Computed values

Crystal, Space group, System, Functional, Remark, Result
bare MgO(100), -, "ordered monolayer of the amine C10H6F17N (R-NH2 → RNH2*, R = 1H,1H,2H,2H-perfluorodecyl), 3.79 molecules per nm², 2 per cell", rev-vdW-DF2, not checked against measurements, "reaction energy per molecule (from the uncoated surface and the gas, negative if favourable) -1.28 eV; reaction energy per area (from the uncoated surface and the gas, negative if favourable) -4.8 eV/nm²"
zinc-blende GaP, F-43m, "Si on Ga's site next to Zn on Ga's site, in its lowest form at each charge", DD-r²SCAN, not checked against measurements, lowest principal value of the elastic dipole (positive if it expands the crystal) (charge 0) -2.7 eV; middle principal value of the elastic dipole (positive if it expands the crystal) (charge 0) -2.5 eV; highest principal value of the elastic dipole (positive if it expands the crystal) (charge 0) -2.5 eV
amorphous Ga-Zn oxide (Ga:Zn = 1:5), -, "Zn atom (bonded to 4 O; 2.37 Å from the defect) at an O vacancy holding two H (charge +2; as one H on metal and a hydroxyl; the missing O was bonded to 2 Ga and 1 Zn; nearest metals Ga at 1.7 Å, Zn at 2.0 Å, Ga at 2.9 Å, Zn at 3.0 Å and Ga at 3.3 Å)", r2SCAN meta-GGA, such values missed their lab check; a learned potential made the glass, quadrupole coupling C_Q of ⁶⁷Zn -27.3 MHz; field-gradient asymmetry η 0.40
reaction Ru(dmpd)2* → Ru(dmpd)* + dmpd* on Ru(0001) precovered with 7.5 NH per nm², -, "1.59 nm² cell, dmpd: 2,4-dimethylpentadienyl", rev-vdW-DF2, this method missed its lab check on clean surfaces' barriers; the layer has a lower arrangement that the search missed; the saddle has no imaginary mode on a rigid slab; the clean surface's value is doubtful; the clean surface was searched harder than the layer; the saddle is mainly another motion than the bond's breaking; it binds differently on the clean surface, "energy of the transition state less that on the clean surface, both relative to the gas 2.65 eV"
N3≡Ga• dangling bond near the HfO2/GaN(0001) interface, -, "0.7 Å into the GaN from interface 1, the Ga face, (0001), of GaN against HfO2, total charge 0, reaction: Ga• + NH3 → Ga-NH2 + H", r²SCAN + transition-state theory with a kT/h prefactor, "one path at one site in one model; the released atom ends up bonded, not free; the products have a lower arrangement; the end differs between HSE06 and r2SCAN; not checked against measurements", log10 of the zero-point-corrected reverse rate per second (at 125 °C) 8.7; log10 of the zero-point-corrected reverse rate per second (at 400 °C) 10.7
initial complex of Hf(CH3O)4 with Zn(C2H5)2 on the gas-phase ligand-exchange pathway to Hf(C2H5)(CH3O)3 + Zn(C2H5)(CH3O), -, spin singlet, ωB97X-D3(BJ), -, Hf-O distance (bond that the reaction breaks) 1.95 Å; Hf-O Mayer bond order (bond that the reaction breaks) 0.86; Zn-C distance (bond that the reaction breaks) 1.98 Å; Zn-C Mayer bond order (bond that the reaction breaks) 0.97; Hf-C distance (bond that the reaction forms) 3.39 Å; Hf-C Mayer bond order (bond that the reaction forms) 0.05
non-crystalline In-Ga oxide of metal composition In:Ga = 2:1, -, "O atom (bonded to 2 In and 1 Ga; to 3 In and 1 Ga without the defect; 2.47 Å from the defect) at interstitial H (charge -1; as a hydroxyl; nearest metals Ga at 2.3 Å, In at 2.4 Å, In at 2.5 Å, In at 2.7 Å and In at 2.8 Å)", r2SCAN meta-GGA, "not checked against measurements; a learned potential made the glass; it may ionize in a larger cell; metals trap two of the electrons, and in HSE06 such forms are almost never as stable as charge +1; without the cell's charged background, about 0.2 eV higher per unit of positive charge; with the core hole its sign may differ", initial-state O 1s binding-energy shift (relative to its element's mean in the defect-free film) 0.10 eV; initial-state O 1s binding-energy shift (relative to the same atom without the defect) 0.07 eV
amorphous phase of In-Ga-Zn-O with 1:4:1 cation stoichiometry, -, "O atom (of a hydroxyl; neighbours Ga at 1.94 Å (which has 5 O), Ga at 1.95 Å (5 O); H at 0.969 Å; 0.97 Å from the defect) at interstitial H (charge +1; as a hydroxyl; nearest metals Ga at 2.5 Å, Ga at 2.6 Å, Ga at 2.6 Å, Ga at 3.1 Å and Ga at 3.2 Å)", LAK ΔSCF on r²SCAN geometries, "a learned potential made the glass; without the cell's charged background, about 0.2 eV higher per unit of positive charge", core-level O 1s binding-energy shift (relative to its element's mean in the defect-free film) 1.15 eV
a-InGaZnO4 obtained at a quenching rate of 270 K ps⁻¹, -, "O atom (neighbours Ga at 1.87 Å (which has 4 O), Zn at 1.99 Å (5 O), Zn at 2.03 Å (4 O), In at 2.29 Å (5 O)), quenched sample #8, defects: none, rearranged to lower energy, broadening: 1 eV, energy calibration: measured ZnO peak", r²SCAN with half a core hole, such values missed their lab check; a learned potential made the glass, onset of the O K-edge absorption (where the cross-section reaches 0.25 Mb) 532.10 eV; centroid of the O K-edge absorption (over 528 to 548 eV) 538.72 eV; peak energy of the O K-edge absorption (1st of 3 peaks) 536.1 eV; peak energy of the O K-edge absorption (2nd of 3 peaks) 537.7 eV; peak energy of the O K-edge absorption (3rd of 3 peaks) 539.1 eV
nitrogen adatom on zirconium (0001), -, -, DFT (PBEsol), "not checked against measurements; the adatom is metastable, as it's lower once it enters or rearranges the surface", adsorption energy from the free atom (negative if bound) -8.527 eV
Mg substituting for Cu at the coincidence interface of Al-terminated θ-CuAl2(001) with two sheets of graphene, -, "one solute atom per 1.08 nm², matched at 3:20 surface cells, rotated by 15°, graphene strained by 3.5% and -0.4%", r²SCAN+rVV10, "not checked against measurements; an idealized interface, with no sites tried inside the graphene; the solute relaxes over 1 Å off that site", segregation energy from a substitutional site in bulk CuAl2 (negative if bound) (most stable site) -0.34 eV
rutile SnO2, -, "Li_{i}, defect charge +1, conc. 1E20 cm-3, w/o free-carrier scattering, directional avg.", HSE06 (partly with r²SCAN force constants) + T-matrix and Boltzmann transport, the same calculation in r2SCAN missed its lab check on dopants that give free carriers; the defect's scattering is probably a little low, reduction of the lattice thermal conductivity at 300 K 15 %; added thermal resistivity at 300 K 3.7 m K/kW
amorphous Ga2O3, -, "O atom (bonded to 3 Ga; 3.84 Å from the defect) at an O vacancy (charge 0; the missing O was bonded to 3 Ga; nearest metals Ga at 1.5 Å, Ga at 1.6 Å, Ga at 2.1 Å, Ga at 3.2 Å and Ga at 3.4 Å)", r2SCAN meta-GGA, not checked against measurements; a learned potential made the glass; with the core hole its sign may differ, initial-state O 1s binding-energy shift (relative to its element's mean in the defect-free film) 0.51 eV; initial-state O 1s binding-energy shift (relative to the same atom without the defect) 0.09 eV
(001)-oriented polar orthorhombic Hf0.5Zr0.5O2 (space group Pca2_1) between short-circuited (110)-oriented molybdenum electrodes, -, "film: ordered alloy of 8 cation planes, biaxial strain: -1%, electrodes: bcc Mo strained to the film, interfaces: abrupt, single domain, P reference: cubic fluorite", TASK on r²SCAN+rVV10 geometries, not checked against measurements, out-of-plane electric field in the film (negative if it opposes the polarization) 1.0 MV/cm
"3-atom nickel cluster on oxygen-covered W(110) (1/2 monolayer, three-fold hollows, 2×1)", -, "lowest-energy 2D structure, lying flat", r²SCAN+rVV10, -, shortest Ni-Ni distance within the cluster 2.55 Å; shortest distance to a surface W atom 2.33 Å; net Bader charge on the cluster -0.57 e; net Hirshfeld spin moment on the cluster 0.0 μB; adhesion energy against the free cluster frozen in this shape (positive if bound) 8.79 eV
amorphous In-Ga-Zn oxide (In:Ga:Zn = 1:2:1), -, "O atom (bonded to 1 In and 2 Ga; 2.57 Å from the defect) at an O vacancy holding one H (charge +1; as H on metal; the missing O was bonded to 1 In and 2 Ga; nearest metals Ga at 1.7 Å, In at 2.7 Å, Ga at 2.9 Å, Ga at 3.0 Å and Zn at 3.1 Å)", r2SCAN meta-GGA, "not checked against measurements; a learned potential made the glass; without the cell's charged background, about 0.2 eV higher per unit of positive charge; with the core hole its sign may differ", initial-state O 1s binding-energy shift (relative to its element's mean in the defect-free film) -0.10 eV; initial-state O 1s binding-energy shift (relative to the same atom without the defect) 0.30 eV
Mo(110) surface with θ_O = 0.5 ML in threefold hollow sites and (2×1) order, -, "one impact of a neutral 25 eV Xe atom, incident along the normal, on a line that passes 0.97 Å from Mo 0.1 Å below the top and 1.70 Å from Mo at the top, slab at 0 K, depths below the host's highest atom, negative above it", r²SCAN molecular dynamics, "one trajectory, not a mean", kinetic energy of the slab (at 454.1 fs) 5.47 eV; kinetic energy of the slab (at 580.1 fs) 4.36 eV
bare (0001) surface of β-Si3N4 in a reconstructed form, -, "one impact of a neutral 25 eV N atom, at normal incidence, aim 0.1 Å from the highest Si, passing 0.10 Å from Si 0.6 Å beneath the top and 1.66 Å from N at the top, slab at T = 0 K, depths relative to the highest host atom (positive below, negative above)", r²SCAN molecular dynamics, "one trajectory, not a mean", gain in potential energy (at 26.6 fs) 9.32 eV; gain in potential energy (at 36.4 fs) 15.52 eV; gain in potential energy (at 45.6 fs) 16.50 eV; gain in potential energy (at 85.8 fs) 12.51 eV; gain in potential energy (at 208.7 fs) 6.08 eV
θ-Al2O3, C2/m, "Si on Al's site next to Si on Al's site, charge +1, spin 1/2, on the Al site with 4 O at a mean 1.77 Å and the Al site with 4 O at a mean 1.77 Å, about Cs symmetry, nucleus: O with 3 Al at 1.75 to 1.86 Å, 3.1 Å from the atom with the most spin", HSE06 hybrid DFT, this charge is never the stable one, principal ¹⁷O hyperfine value (smallest in size) -18.6 MHz; principal ¹⁷O hyperfine value (middle in size) -18.7 MHz; principal ¹⁷O hyperfine value (largest in size) -29.0 MHz; core-polarization part of the isotropic ¹⁷O hyperfine coupling 2.24 MHz
interstitial Rh in amorphous Nb2O5, -, midgap Fermi level, DD-PBE0 on r²SCAN geometries, not checked against measurements; a learned potential made the glass, most stable charge state 3 e
"Ta(CH3O)(NH2)* → Ta(NH2)* + CH3O* on TaN(10-11) (ε phase, N-term.)", -, -, optB88-vdW//rev-vdW-DF2, this method puts whole depositions too far uphill, reaction energy (each species adsorbed separately) 0.16 eV
the reaction Al(CH3)2Cl* → Al(CH3)Cl* + CH3* on Al-terminated γ-TiAl(110) precovered with 3.7 CH3CH(CH3)O per nm², -, 1.37 nm² cell, rev-vdW-DF2, "this method missed its lab check on clean surfaces' barriers; an adsorbed state may be short-lived; the layer rearranges into a higher form than its reference, and a lower one may exist; the search may have missed a lower arrangement of the layer; no saddle, as the path falls straight to the products", energy of the proposed path's top above the adsorbed reactant 0.24 eV
non-crystalline Ga-Zn oxide of metal composition Ga:Zn = 1:1, -, "Zn atom (neighbours O at 1.95, 1.99, 2.11 and 2.26 Å; nearest metal Ga at 3.04 Å; 3.37 Å from the defect) at an O vacancy (charge +2; the missing O was bonded to 2 Ga and 2 Zn; nearest metals Ga at 1.8 Å, Ga at 2.0 Å, Zn at 2.1 Å, Zn at 2.6 Å and Zn at 3.4 Å)", HSE06 on r²SCAN geometries, "such values missed their lab check; a learned potential made the glass; the sign means little, as η is near 1", quadrupole coupling C_Q of ⁶⁷Zn -29.7 MHz; field-gradient asymmetry η 0.93
Ni2Al3, "P-3m1, #164", "Mn_{Al}, most stable of the symmetry-inequivalent sites, chemical-potential limits from the pure elements or the onset of spontaneous vacancies, other compounds neglected", RPBE on r²SCAN geometries, not checked against measurements, "solution energy (Ni-rich, Mn from bulk Mn) 0.23 eV; solution energy (Al-rich, Mn from bulk Mn) 1.22 eV"
amorphous phase of In-Ga-Zn-O with 1:1:2 cation stoichiometry, -, "O atom (neighbours Zn at 1.88 Å (which has 4 O), Zn at 1.88 Å (4 O), Zn at 1.94 Å (4 O); 3.63 Å from the defect) at an O vacancy with one H 4.8 Å away (charge -1; as H on metal; the missing O was bonded to 1 In and 2 Zn; the metals nearest to the vacant site are In at 1.4 Å, Zn at 2.0 Å, Zn at 2.5 Å, Zn at 3.1 Å and Zn at 3.3 Å)", r²SCAN ΔSCF, "not checked against measurements; a learned potential made the glass; metals trap two of the electrons, and in HSE06 such forms are almost never as stable as charge +1; without the cell's charged background, about 0.2 eV higher per unit of positive charge", core-level O 1s binding-energy shift (relative to its element's mean in the defect-free film) -1.07 eV
HfO2, Pca21, "Y on Hf's site next to interstitial H, charge 0, C1 symmetry, local vibrational mode: the highest of 2, mainly a stretch of O-H", r2SCAN meta-GGA, -, share of the mode's kinetic energy (on the defect's H) 0.94; share of the mode's kinetic energy (on an O 0.97 Å from the defect's H) 0.06
polar orthorhombic HfO2 (space group Pca2_1) with 6.25% of the cations replaced by Y and 3.12% of the anions replaced by H, -, "stress-free, one SQS (Hf30Y2O62H2), homogeneous switching, polar layers become spacers and spacers become polar", DFT (PBEsol), not checked against measurements, "energy of the reversed state relative to the start, with the dopants left in place 23.1 meV per formula unit; spontaneous polarization (half the charge switched along c) 51.4 μC/cm²"
alpha-quartz GeO2, -, "Al_{Ge}–P_{Ge} complex, charge +1, spin 1/2, about C1 symmetry, nucleus: Ge with 4 O at 1.72 to 1.83 Å, 1.83 Å from the atom with the most spin", DD-PBE0 on HSE06 geometries, "HSE06, which gave the structure, may spread the hole too far", quadrupole coupling eQVzz/h of ⁷³Ge -48.5 MHz; net spin on the atom (in its Voronoi cell) -0.008 electrons
6-layer WS2 stacked AbA CaC AbA CaC AbA BcB from the bottom up, -, "bottom-up stacking notation, uppercase anions", rev-vdW-DF2, not checked against measurements, lattice constant (fixed at the lone layer's) 3.170 Å; electrostatic potential step (vacuum above minus below) -61.1 mV; out-of-plane 2D polarization (positive upward) -0.541 pC/m
Sn on the Si site at the (011) twin boundary in MnP-type NiSi, -, solute coverage 1.51 atoms/nm², LAK + Landauer transport, the same calculation in r2SCAN missed its lab check on pure metals' clean boundaries; may not be converged, specific resistance added to the clean boundary's 0.080 fΩ m²; specific resistance 1.97 fΩ m²; mean electron reflection probability 52.4 %; Landauer conductance per area 0.2661 ×10¹⁵ S/m²
Ga7AlAs8, "F-43m, #216", "Ir_{Al}, ordered alloy, elemental reference states for all atomic chemical potentials", HSE06 hybrid DFT, a lower state may be missing; a hybrid suits this metal reservoir poorly; not checked against measurements, formation energy with Fermi level in mid gap 2.75 eV; most stable charge with Fermi level in mid gap 0.00 e; formation energy with Fermi level at valence band top (charge +1) 2.13 eV; formation energy with Fermi level at valence band top (charge 0) 2.75 eV
diamond cubic Si, "Fd-3m, #227", "As_{Si}–F_{i} complex, μ_tot(q = +2) = 0 μB, μ_tot(q = +1) = 1 μB", DD-r²SCAN, one charge is never the lowest (negative U); the pair isn't bound at some charges; such values missed their lab check, "relaxation energy (charge +2, from the geometry of charge +1) 0.23 eV; Huang Rhys factor (charge +2, from the geometry of charge +1) 8.2; effective phonon energy (charge +2, along the +2/+1 configuration coordinate) 28 meV; relaxation energy (charge +1, from the geometry of charge +2) 0.12 eV; Huang Rhys factor (charge +1, from the geometry of charge +2) 6.3; effective phonon energy (charge +1, along the +2/+1 configuration coordinate) 18 meV"